Simulation summary

transition-state theory on optB88-vdW//r2SCAN+rVV10 gives the reaction O-H* + HfCpCl3 → O-HfCl3* + CpH (HfCpCl3 = trichloro(cyclopentadienyl)hafnium) at a full inhibitor layer of (dimethylamino)trimethylsilane (bound by SiMe3(NMe2) + H* → SiC3H9* + C2H7N; 2.8 per nm²), less one molecule per cell, on amorphous SiO₂ film surface with an areal OH density of 4.1/nm² (1.45 nm² supercell, gas pressure 10 Pa) (remark: not checked against measurements; one patch of a glass that a learned potential made; the slab has a lower form; with estimated vibrations) a base-10 logarithm of the unimolecular rate constant from the adsorbed state in s⁻¹ at 250 °C of -1.4.
transition-state theory on rev-vdW-DF2//r2SCAN+rVV10 gives the reaction RuO4 → RuO4* (between the inhibitors) at a full inhibitor layer of 1-hexyne (bound by BuCCH → C6H9* + ½ H2; 6.1 per nm²) on bare Cu(111) surface (1.48 nm² supercell, gas pressure 10 Pa) (remark: not checked against measurements; each molecule is taken to wait as the bound ion; from a constrained structure, not a true saddle; the adsorbed precursor is ionized, so this holds only at about one per cell; the inhibitors move aside, over an unknown barrier; the top may be a constrained point on the way into the layer; with estimated vibrations) a base-10 logarithm of the unimolecular rate constant from the adsorbed state in s⁻¹ at 250 °C of -2.4.
transition-state theory on HSE06-D3(BJ)//r2SCAN+rVV10 predicts that the reaction N-H* + Ru(cymene)(chd) → N-Ru(chd)(cymene·H)* (Ru(cymene)(chd) = (1,3-cyclohexadiene)(p-cymene)ruthenium) on non-crystalline Si₃N₄ with 4.3 surface NH₂ and 4.3 surface NH per square nanometer (1.16 nm² supercell, gas pressure 10 Pa) (remark: r2SCAN+rVV10 missed its lab check on sticking probabilities; a lower path may exist; crowded by its periodic images; its edge-sharing tetrahedra may be unusually reactive; one patch of a glass that a learned potential made; the saddle may be that of another motion; the slab has a lower form; with estimated vibrations) has a base-10 logarithm of the unimolecular rate constant from the adsorbed state in s⁻¹ at 250 °C of -3.6.
transition-state theory on optB88-vdW//r2SCAN+rVV10 predicts that the reaction AlMe3 → AlMe2* + Me* (AlMe3 = trimethylaluminium) at a full inhibitor layer of acetic acid (bound by AcOH → C2H3O2* + ½ H2; 7.6 per nm²) on bare Ru(0001) surface (1.57 nm² supercell, gas pressure 10 Pa) (remark: not checked against measurements; from a constrained structure, not a true saddle; the inhibitors move aside, over an unknown barrier; with estimated vibrations) has a base-10 logarithm of the unimolecular rate constant from the adsorbed state in s⁻¹ at 250 °C of -21.1.
transition-state theory on optB88-vdW//r2SCAN+rVV10 predicts that the reaction HfCl4 → HfCl3* + Cl* at a full inhibitor layer of 3-hexyne (bound by hexyne + H* → C6H11*; 2.5 per nm²) on amorphous HfO2 with 6.7 OH per nm² (1.19 nm² cell, gas at 10 Pa) (remark: not checked against measurements; a lower path may exist; from a constrained structure, not a true saddle; includes a rearrangement of the surface; one patch of a glass that a learned potential made; the top may be a constrained point on the way into the layer; with estimated vibrations) has a base-10 logarithm of the unimolecular rate constant from the adsorbed state in s⁻¹ at 250 °C of -1.6.
transition-state theory on rev-vdW-DF2//r2SCAN+rVV10 gives the reaction iPrOH → C3H7O* + H* (by C-H scission, with the H going to the surface's N; iPrOH = isopropanol) on bare (100) face of TiN (1.16 nm² supercell, gas pressure 10 Pa) (remark: this method missed its lab check on sticking probabilities; its electronic state is in doubt; with estimated vibrations) a base-10 logarithm of the unimolecular rate constant from the adsorbed state in s⁻¹ at 250 °C of 1.9.
transition-state theory on HSE06-D3(BJ)//r2SCAN+rVV10 predicts that the reaction O-H* + MoCl5 → O-MoCl4* + HCl at a full inhibitor layer of butylsilane (bound by SiH3(nBu) + H* → SiC4H11* + H2; 2.7 per nm²) on amorphous Al2O3 with 7.2 OH per nm² (1.11 nm² cell, gas at 10 Pa) (remark: not checked against measurements; an unconfirmed saddle; one patch of a glass that a learned potential made; the slab has a lower form; with estimated vibrations) has a base-10 logarithm of the unimolecular rate constant from the adsorbed state in s⁻¹ at 400 °C of 2.7.
transition-state theory on optB88-vdW//r2SCAN+rVV10 gives the reaction [C5H4N]* + Ru(tmm)(CO)3 → [C5H4N]Ru(tmm)(CO)2* + CO (Ru(tmm)(CO)3 = tricarbonyl(trimethylenemethane)ruthenium) at a full inhibitor layer of pyridine (bound by pyridine → C5H4N* + ½ H2; 4.7 per nm²) on bare W(110) surface (1.48 nm² supercell, gas pressure 10 Pa) (remark: not checked against measurements; from a constrained structure, not a true saddle; other bonds change too; with estimated vibrations) a base-10 logarithm of the unimolecular rate constant from the adsorbed state in s⁻¹ at 250 °C of -19.5.